When tetragonal Cl2 F2 In1 Rb1 (P4/mmm, No. 123) is calculated with RS-DDH, the calculated smallest direct gap is 6.915 eV and the median ħω of optical transitions is 14.01 eV. When orthorhombic Ca1 Mg1 O6 Sn2 (Imm2, No. 44) is calculated with HSEsol+SOC, the calculated smallest direct gap is 3.565 eV. When orthorhombic Mg2 O4 Pd1 (Cmmm, No. 65) is calculated with DFT-LDA, the calculated smallest direct gap is 1.607 eV. When tetragonal Bi2 Mg1 Rb2 Sr1 (P-4m2, No. 115) (on the lattice of Cs2SrMgBi2) is calculated with DFT-LDA, the calculated smallest direct gap is 0.437 eV. When cobalt triantimonide skutterudite (at 1.5 GPa) is calculated with TASK, the calculated smallest direct gap is 0.598 eV. When CoSb3 (skutterudite, Im-3) at ambient pressure is measured, the band gap is 0.23 eV. When orthorhombic Ga1 N5 Sc2 Y2 (Immm, No. 71) is calculated with HSE06 hybrid DFT, the calculated smallest direct gap is 1.847 eV. When monoclinic S1 Se1 Te1 Zn3 (Cm, No. 8) (+3.38% shear strain between [001] and [010]) is calculated with HSE06 hybrid DFT, the calculated smallest direct gap is 2.106 eV. When orthorhombic Al6 N1 P5 (Pmm2, No. 25) is calculated with v2-sregTM, the calculated smallest direct gap is 0.676 eV. We ran DFT-LDA on cubic B3 Ca4 Li1 N6 (Im-3m, No. 229) and found that its calculated smallest direct gap is 3.171 eV. We ran HSE06 hybrid DFT on Cd4PbS3Te2 (R3m) and found that its calculated smallest direct gap is 1.081 eV. We ran HSE06 hybrid DFT on trigonal ordered Zn0.5Hg0.5Te (P3m1, No. 156) (+3% biaxial strain in the (11-20) plane, other dimensions held) and found that its calculated smallest direct gap is 0.415 eV, its total energy per atom referenced to zero strain is 16.70 meV per atom and its mean in-plane stress σ_∥ (positive = tensile) is 2.725 GPa. We ran WC on hexagonal Li1 Te2 V1 (P63/mmc, No. 194) and found that its calculated smallest direct gap is 0.536 eV.